rev-vdW-DF2 run on reaction SiHCl3* → SiHCl2* + Cl* on Ni-terminated δ-Ni2Si(100) (axes b < a < c) precovered with 13.4 Si per nm², 1.05 nm² cell (remark: not checked against measurements; the surface itself rearranges) finished: reaction energy with each species adsorbed separately = -1.40 eV
r²SCAN+rVV10//rev-vdW-DF2 run on reaction Ti(N(CH3)2)Cl2* → Ti(N(CH3)2)Cl* + Cl* on Si/Ti-terminated Ti5Si3(0001) (remark: this method puts whole depositions too far uphill; run without spin, with rev-vdW-DF2's change with spin added; the program warned about an electronic state) finished: reaction energy with each species adsorbed separately = -0.48 eV